| Compound | Space group | System | Method | Remark | Defect formation energy [eV] |
|---|---|---|---|---|---|
| LaRh3B2 | P6/mmm | neutral La vacancy, 36-atom cell, from the pure elements | r²SCAN | - | 2.61 |
| orthorhombic magnesium ditantalate | Pmn21 | Va_Ta^×, relative to the pure elements, supercell of 36 atoms | r²SCAN | doubtful: it includes the strain energy of another functional's geometry | 18.38 |
| tetragonal TaIrCo2 | P4/mmm | Va_Ir^×, relative to the pure elements, supercell of 32 atoms | SevenNet-0 (machine-learned potential) | - | 2.26 |
| ZrCuSiAs | P4/nmm | neutral Zr-on-Si antisite, 32-atom cell, from the pure elements | GGA-PBEsol | - | 2.92 |
| monoclinic ordered In0.25Al0.75N | Cm | Va_Al^× (site 2 of 3), relative to the pure elements, supercell of 32 atoms | RPBE+D3 | doubtful: it includes the strain energy of another functional's geometry | 8.60 |
| monoclinic AgCu4Al5 | Cm | Al_Cu^× (next to 7 Al and 4 Cu), relative to the pure elements, supercell of 30 atoms | PET-OMAD-S (machine-learned potential) | - | 1.02 |
| Zr2Fe | I4/mcm | neutral H interstitial, 24-atom cell, Zr-rich | SevenNet-0 (machine-learned potential) | - | -0.31 |
| rhombohedral LiCrSSe | R3m | S_Se^×, relative to the pure elements, supercell of 28 atoms | WC | doubtful: it includes the strain energy of another functional's geometry | -0.32 |
| trigonal InGaBAs3 | P3m1 | Va_As^× (next to 3 B and 1 In), relative to the pure elements, supercell of 24 atoms | GGA-PBEsol | - | 0.71 |
| tetragonal Ca2ZnN2 | I4/mmm | Va_N^×, relative to the pure elements, supercell of 25 atoms | SCAN | doubtful: it includes the strain energy of another functional's geometry | 2.01 |
| hexagonal Li11Mg | P-6m2 | Va_Mg^×, supercell size: 48 atoms, chemical potential limit: Li-rich | GGA-PBE | doubtful: it includes the strain energy of another functional's geometry | 0.64 |
| orthorhombic ScAl2N3 | Immm | H_i^×, relative to the pure elements, supercell of 30 atoms | LAK | doubtful: it includes the strain energy of another functional's geometry | 2.93 |